Task: estimate the optB88-vdW//rev-vdW-DF2 result for SiH₂I adsorbed on Ni-terminated δ-Ni₂Si(100) (axes b < a < c) precovered with 5.7 I per nm² (1.05 nm² cell) (remark: the same calculation in rev-vdW-DF2 missed its lab check on clean surfaces; an adsorbed state may be short-lived).
Answer: ΔEf (vs. SiH₄(g), HI(g), H₂(g)) -1.36 eV

Q: What does r2SCAN+rVV10 give for the band of the antisymmetric C-H stretch of CH2 bonded to C and three Ru (one mode per cell) at the reacting site before the step ZnEt* → Zn* + Et* (earlier: ZnEt2 dissociates at its bond to Et) on pristine Ru(0001) (1.0 nm² cell)?
A: The average length of the stretching bonds is 1.154 Å and the Cartesian spring constant between the bonded atoms along the internuclear axis is 17.0 eV/Å².

Q: What does DFT-HSE06 give for the lanthanum-hydrogen pair (La_{Zr}–Hᵢ) in zircon-type ZrSiO₄ (in its lowest form at each charge) (remark: the pair may not be bound; not checked against measurements)?
A: The defect level E(0/-2) − Ev, hydrostatic strain with ΔV/V₀ = -1.5% is 5.014 eV, the defect level E(0/-2) − Ev, hydrostatic strain with ΔV/V₀ = +1.5% is 4.981 eV, the ε(0/-2) − E_VBM at -2% biaxial (001) strain is 4.951 eV, the ε(0/-2) − E_VBM at +2% biaxial (001) strain is 5.020 eV, the (0/-2) charge transition level above the VBM at -1% strain under uniaxial stress along [100], most favorable defect orientation is 4.998 eV and the (0/-2) charge transition level above the VBM at +1% strain under uniaxial stress along [100], most favorable defect orientation is 5.018 eV.

Q: What does DFT-r2SCAN give for an O atom (bonded to 2 In and 1 Ga; 3.77 Å from the defect) at an O vacancy (charge 0; the missing O was bonded to 2 In and 2 Ga; nearest metals Ga at 1.6 Å, Ga at 1.7 Å, In at 2.6 Å, In at 2.8 Å and Ga at 3.4 Å) in non-crystalline In-Ga oxide of metal composition In:Ga = 2:1 (remark: such values missed their lab check; a learned potential made the glass; includes a lasting rearrangement of the glass)?
A: The nuclear quadrupole coupling constant C_Q of ¹⁷O is 5.13 MHz and the ηQ is 0.22.

Task: estimate the DFT-HSE06 result for an O vacancy near the interface of HfO2 on GaN(0001) (0.8 Å into the amorphous HfO2 from interface 1, the Ga face, (0001), of GaN against HfO2, at a site bonded to 1 Ga + 2 Hf) (remark: one site in one model; includes a wider rearrangement of the stack; not converged with the cell's size; a lower structure may be missing; this method missed its lab check).
Answer: U_eff (q = +1) -0.01 eV

Task: estimate the LAK on r2SCAN geometries result for an In atom (bonded to 5 O; 3.76 Å from the defect) at an O vacancy holding one H (charge -1; as H on metal; the missing O was bonded to 2 In and 2 Zn; nearest metals In at 2.0 Å, Zn at 2.0 Å, In at 2.1 Å, Zn at 2.3 Å and Ga at 3.4 Å) in amorphous indium gallium zinc oxide with an atomic ratio of In:Ga:Zn = 2:1:2 (remark: such values missed their lab check, which had only other elements; a learned potential made the glass; it may ionize in a larger cell; metals trap two of the electrons, and in HSE06 such forms are almost never as stable as charge +1).
Answer: ¹¹⁵In quadrupole coupling C_Q (eQV_zz/h) 322 MHz

Task: estimate the DFT-r2SCAN result for an O atom (bonded to 1 In and 3 Zn; 3.00 Å from the defect) at an O vacancy holding one H (charge +1; as H on metal; the missing O was bonded to 4 Zn; nearest metals Zn at 1.9 Å, Zn at 1.9 Å, Zn at 2.0 Å, Zn at 2.5 Å and Zn at 3.5 Å) in non-crystalline In-Zn oxide of metal composition In:Zn = 1:2 (remark: not checked against measurements; a learned potential made the glass; without the cell's charged background, about 0.2 eV higher per unit of positive charge; with the core hole its sign may differ).
Answer: initial-state O 1s core-level shift (CLS) from the mean O binding energy in the defect-free film 0.33 eV and initial-state O 1s core-level binding energy shift relative to the same atom in the defect-free structure 0.08 eV

Task: estimate the DFT-PBEsol result for the band of the Ge-H stretch of GeH bonded to three Ge (4 modes per cell) at the reacting site after the step S-H* + HfCl4 → S-HfCl3* + HCl on Ge(100)-(2×1), with one SH and one H on each dimer, and every SH on the same side of the row (1.3 nm² cell) (remark: the product may have lower forms).
Answer: average length of the stretching bonds 1.542 Å

Task: estimate the ωB97M-V/SMD//B3LYP-D4 result for Si-O bond breaking by H2O in the water-solvated Si(OSiH₃)F₂-OSiH₃ cluster model of SiO₂ (6 further explicit waters, in pure water, an alternative to the lowest path found, associative path) (remark: this method missed its lab check).
Answer: effective activation Gibbs energy at 25 °C (maximum rise above the lowest preceding minimum, reactants included) 44.1 kJ/mol

Task: estimate the HSE06 on r2SCAN geometries result for an O atom (bonded to 4 In at 2.11 to 2.33 Å) in non-crystalline In-Ga oxide of metal composition In:Ga = 1:1 (defect-free, quenched sample 8) (remark: such values missed their lab check; a learned potential made the glass).
Answer: nuclear quadrupole coupling constant C_Q of ¹⁷O -1.73 MHz

Q: What does RPBE give for O₂ on TiN(111) covered by a full layer of F at the positions the next N atoms would take (coverage 1.08 per nm², intact) (remark: an idealized termination; a bond of the surface opens)?
A: The shortest adsorbate–surface O–Ti distance is 2.05 Å.

Q: What does PBE0-D3(BJ)//ωB97X-D3(BJ) give for the dissociative ionization channel e⁻ + Mn(CF₃)(CO)₄ → Mn(CF₃)(CO)₃⁺ + CO + 2e⁻ (gas phase, rearranged cation) (remark: not checked against measurements; a ground state's spin is unsure)?
A: The thermochemical threshold Eth(0 K) is 9.11 eV.

Q: What does ωB97M-V/SMD//B3LYP-D4 give for the aqueous oxidation of the Si-P bond of SiH2(OH)-PH2 (a cluster model of phosphorus-doped silicon) by H2O2 with HF (3 further explicit waters, etchant at 1 mol/L, its parts already together, multistep oxidation) (remark: this method missed its lab check; the change with temperature is unreliable)?
A: The effective activation Gibbs energy at 80 °C (maximum rise above the lowest preceding minimum, reactants included) is 104.6 kJ/mol and the log10 k (Eyring, per bond, k in s⁻¹, 80 °C, 1 M preassociated etchant) is -2.6.

Q: What does HSE06 on r2SCAN geometries give for a Ga atom (neighbours O at 1.86, 1.91, 1.94 and 2.26 Å; H at 1.68 Å; nearest metal Zn at 3.02 Å; 1.68 Å from the defect) at an O vacancy with one H 5.5 Å away (charge +1; as H on metal; the missing O was bonded to 1 In and 2 Ga; the metals nearest to the vacant site are Ga at 1.8 Å, Ga at 2.1 Å, In at 2.3 Å, Ga at 2.8 Å and Ga at 3.3 Å) in amorphous In-Ga-Zn oxide (In:Ga:Zn = 2:3:1) (remark: such values missed their lab check; a learned potential made the glass)?
A: The ⁷¹Ga C_Q is -25.0 MHz and the ηQ is 0.51.

Q: What does harmonic transition-state theory on rev-vdW-DF2 give for the reaction Rh(acac)(cod)* → Rh(CH3C(O)CHC(CH2)O)(cod)* + H* on Rh(211) precovered with 11.2 H per nm² (1.78 nm² cell, acac: acetylacetonate, cod: 1,5-cyclooctadiene) (remark: this method missed its lab check on clean surfaces' barriers; may be too fast, as any rise to the separated fragments isn't counted)?
A: The decadic logarithm of the forward rate coefficient in s⁻¹ at 200 °C is 7.2, the decadic logarithm of the forward rate coefficient in s⁻¹ at 300 °C is 8.2 and the decadic logarithm of the forward rate coefficient in s⁻¹ at 400 °C is 8.9.

Q: What does LAK on r2SCAN+rVV10 geometries give for Cl_Se-substituted γ-InSe (R3m) at an Cl fraction of 2% on the Se site, 3.4×10²⁰ cm⁻³ (bulk layered crystal, periodic array of neutral dopants, site beside 3 In (in its layer's upper half, along z), at the undoped r2SCAN+rVV10 lattice, no spin-orbit coupling) (remark: the same calculation in HSE06 missed its lab check)?
A: The calculated carrier-induced bandgap shift at matched electron density (undoped host, uniform neutralising background) is 0.000 eV.

Q: What does ωB97M-V//r2SCAN+rVV10 give for the reaction C2H2(g) → C2H2* (addition to dangling bonds; one C atom bonds to each site) at two top atoms that face each other across a trough (bare C and bare C) on otherwise H-covered diamond(110) (1.07 nm² cell) (remark: not checked against measurements)?
A: The adsorption energy before reaction (negative if bound) is -0.28 eV and the reaction energy ΔE, separated reactants → product is -5.04 eV.

Q: What does RPBE//r2SCAN+rVV10 give for the ligand transfer F* + AlCl(CH3)2 → CH3* + AlFCl(CH3), which hands CH3 to a top Si atom (originally bonded to 3 N and 1 F) on β-Si₃N₄(0001) at a coverage of 6.0 F nm⁻² plus 6.0 NH nm⁻² (1.50 nm² cell) (remark: r2SCAN+rVV10 missed its lab check on barriers; a higher saddle may lie on the way)?
A: The reaction barrier with respect to the adsorbed reactant is 2.06 eV, the saddle-point energy relative to the separated reactants is 2.12 eV, the barrier for the reverse step, starting from the adsorbed products is 1.97 eV and the overall activation energy with desorption included, taken as the largest climb from any state to a later one is 2.12 eV.

Task: estimate the DFT-PBEsol result for the Mo impurity on the (110) surface of cubic W [#229] (unreconstructed, with the step along [1-11], on the vicinal (5 4 -1) surface with terraces 11.6 Å wide, one Mo per 8.2 Å of step, with Mo in place of a top-layer W atom in the terrace's middle) (remark: converged only to about 0.04 eV).
Answer: work function change relative to the clean surface -0.02 eV

Q: What does PBEsol on r2SCAN geometries give for one impact of a neutral 75 eV Ar atom on Si(100)-(2×1), with one Br on each dimer atom (incident along the normal, aimed at a point 0.1 Å from the highest Si atom, on a line that passes 0.77 Å from Br 2.1 Å above the top and 0.10 Å from Si at the top, slab at 0 K, at the moment of the greatest force on the projectile) (remark: not checked against measurements; one trajectory, not a mean)?
A: The potential energy change ΔE_pot from the resting slab and far-off projectile is 33.80 eV.

Q: What does LAK on r2SCAN geometries give for an In atom (neighbours O at 2.14, 2.15, 2.21, 2.21, 2.30 and 2.40 Å; nearest metal Ga at 3.14 Å; 4.56 Å from the defect) at an O vacancy holding one H (charge 0; as H on metal; the missing O was bonded to 2 Ga and 1 Zn; nearest metals Zn at 1.8 Å, Ga at 2.0 Å, Ga at 2.8 Å, Ga at 3.7 Å and Ga at 4.0 Å) in a-InGaZnO₄ (low density, 5.24 g/cc) (remark: a learned potential made the glass; this form is never the stable one in HSE06)?
A: The integrated s spin density within the atom's PAW sphere is 0.003 electrons, the spin-up minus spin-down p occupancy of the atom's PAW sphere is 0.002 electrons and the l = 2 spin population in the atom's PAW augmentation sphere is 0.001 electrons.

Q: What does harmonic transition-state theory on RPBE//rev-vdW-DF2 give for N(CH₃)₂(ads) → CH₃NCH₂(ads) + H(ads) on NbSi₂(101̄2) (Si termination, C precoverage 5.9 nm⁻²) (1.53 nm² cell) (remark: the surface itself rearranges; the layer rearranges into a lower form than its reference; the layer has a lower arrangement that the search missed; counts from the reactant's rearranged layer; the top may be too high, as its layer is in a higher form than the reactant's; the search may have missed a lower arrangement of the layer; the layer is metastable; a lower path, on which other bonds change too, may exist; the barrier may be too low, as DFT didn't follow the whole path)?
A: The decadic logarithm of the forward rate coefficient in s⁻¹ at 200 °C is -2.5, the decadic logarithm of the forward rate coefficient in s⁻¹ at 300 °C is 0.0 and the decadic logarithm of the forward rate coefficient in s⁻¹ at 400 °C is 1.8.

Task: estimate the DD-PBE0 on HSE06 geometries result for the beryllium-vacancy pair (Be_{Ga}–V_{N}) in wurtzite GaN (charge +1, spin 1/2, about C3v symmetry, nucleus: N with 4 Ga at 1.90 to 1.98 Å, 1.9 Å from the atom with the most spin, mean of 6 alike) (remark: this charge is never the stable one).
Answer: ¹⁴N Fermi contact hyperfine constant 4.23 MHz, dipolar hyperfine coupling T of ¹⁴N (A∥ = A_iso + 2T) 1.29 MHz, ¹⁴N nuclear quadrupole coupling constant 0.61 MHz and spin density integrated over the atom's Voronoi cell 0.025 electrons

Task: estimate the LAK on r2SCAN geometries result for an O atom (bonded to 1 In and 3 Zn; 3.80 Å from the defect) at interstitial H (charge -1; as a hydroxyl; nearest metals Zn at 2.4 Å, Zn at 2.6 Å, Zn at 2.7 Å, Zn at 2.9 Å and Zn at 3.0 Å) in non-crystalline In-Zn oxide of metal composition In:Zn = 1:5 (remark: such values missed their lab check; a learned potential made the glass; it may ionize in a larger cell; metals trap two of the electrons, and in HSE06 such forms are almost never as stable as charge +1).
Answer: nuclear quadrupole coupling constant C_Q of ¹⁷O -3.51 MHz